Simulation summary

| Compound | Symmetry | Theory | Result |
|---|---|---|---|
| CuAc₂SbS₅ | Cmc2₁, orthorhombic | r2SCAN meta-GGA | nearest neighbours (Cu–S) 2.33 Å; nearest neighbours (Sb–S) 2.51 Å; nearest neighbours (Ac–S) 2.98 Å |
| Al₂K₂Sb₃ | P2₁/c, monoclinic | r2SCAN+rVV10 | nearest neighbours (Al–Sb) 2.66 Å; nearest neighbours (K–Sb) 3.37 Å; nearest neighbours (K–Al) 3.44 Å |
| GaFe₃ | Pm3̄n, cubic | r2SCAN meta-GGA | nearest neighbours (Fe–Fe) 2.31 Å; nearest neighbours (Fe–Ga) 2.58 Å |
| Fe₆CN₂ | C2/m, monoclinic | r2SCAN meta-GGA | nearest neighbours (Fe–N) 1.94 Å; nearest neighbours (Fe–C) 1.97 Å |
| Cu₃CaK₂F₁₂ | C2/m, monoclinic | r2SCAN meta-GGA | nearest neighbours (Cu–F) 1.86 Å; nearest neighbours (Ca–F) 2.31 Å; nearest neighbours (K–F) 2.64 Å |
| NpNa₄O₄ | C2/m, monoclinic | r2SCAN meta-GGA | nearest neighbours (Np–O) 2.19 Å; nearest neighbours (Na–O) 2.30 Å |
| Zn₆Ag₅Pt | Immm, orthorhombic | r2SCAN meta-GGA | nearest neighbours (Pt–Zn) 2.61 Å; nearest neighbours (Ag–Zn) 2.68 Å |
| InSrLi | Imma, orthorhombic | r2SCAN meta-GGA | nearest neighbours (Li–Li) 3.06 Å; nearest neighbours (Li–In) 3.10 Å; nearest neighbours (Sr–In) 3.59 Å |
| CaPd2Au5 | Pbam | r2SCAN meta-GGA | nearest neighbours (Pd–Au) 2.84 Å; nearest neighbours (Au–Au) 2.89 Å; nearest neighbours (Ca–Au) 2.91 Å |
| lammerite (Cu₃As₂O₈) | - | r2SCAN+U | nearest neighbours (As–O) 1.67 Å; nearest neighbours (Cu–O) 1.92 Å |
| NaSrInAs2 | C2/m | r2SCAN+rVV10 | nearest neighbours (In–As) 2.69 Å; nearest neighbours (Na–As) 2.87 Å; nearest neighbours (Sr–As) 3.12 Å |
| Bi₂Ag₂Ba | P2₁/m, monoclinic | r2SCAN+rVV10 | nearest neighbours (Ag–Bi) 2.79 Å; nearest neighbours (Ba–Ag) 3.54 Å |
| V₂ZrCeO₆ | R3, rhombohedral | r2SCAN+U | nearest neighbours (V–O) 2.00 Å; nearest neighbours (Zr–O) 2.08 Å; nearest neighbours (Ce–O) 2.31 Å |
| Li2LaSbSe4 | Imma | r2SCAN+rVV10 | nearest neighbours (Li–Se) 2.80 Å; nearest neighbours (Sb–Se) 2.89 Å; nearest neighbours (La–Se) 2.98 Å |
| HoPm₃Rb₄S₈ | R3̄m, rhombohedral | r2SCAN+rVV10 | nearest neighbours (Ho–S) 2.77 Å; nearest neighbours (Pm–S) 2.83 Å; nearest neighbours (Rb–S) 3.30 Å |
| CoMn2N2 | I4/mmm | r2SCAN meta-GGA | nearest neighbours (Co–N) 1.82 Å; nearest neighbours (Mn–N) 2.08 Å |
| GaV₂Ta | P4/mmm, tetragonal | r2SCAN meta-GGA | nearest neighbours (Ta–V) 2.71 Å; nearest neighbours (V–Ga) 2.71 Å |
| GaPd₂Y₂ | Immm, orthorhombic | r2SCAN meta-GGA | nearest neighbours (Pd–Ga) 2.63 Å; nearest neighbours (Y–Pd) 2.91 Å |
| CoFeScSi₂ | I4̄m2, tetragonal | r2SCAN meta-GGA | nearest neighbours (Co–Si) 2.22 Å; nearest neighbours (Fe–Si) 2.22 Å; nearest neighbours (Sc–Si) 2.95 Å |
| Cr₈Mn₃ZnS₁₆ | R3m, rhombohedral | r2SCAN meta-GGA | nearest neighbours (Zn–S) 2.35 Å; nearest neighbours (Mn–S) 2.37 Å; nearest neighbours (Cr–S) 2.40 Å |
| SnInSbS | R3m, rhombohedral | r2SCAN+rVV10 | nearest neighbours (In–S) 2.56 Å; nearest neighbours (Sn–S) 2.76 Å; nearest neighbours (In–Sb) 2.86 Å |
| V₄GeC₂Sb | P6̄m2, hexagonal | r2SCAN meta-GGA | nearest neighbours (V–C) 2.04 Å; nearest neighbours (V–Ge) 2.61 Å; nearest neighbours (V–Sb) 2.83 Å |
| Co₃Eu₂O₈ | C2/m, monoclinic | r2SCAN+U | nearest neighbours (Co–O) 1.87 Å; nearest neighbours (Eu–O) 2.17 Å |
| C7H11Cl4N2Sb | C2/c | r2SCAN+rVV10 | nearest neighbours (N–H) 1.02 Å; nearest neighbours (H–C) 1.08 Å; nearest neighbours (N–C) 1.34 Å; nearest neighbours (Sb–Cl) 2.46 Å |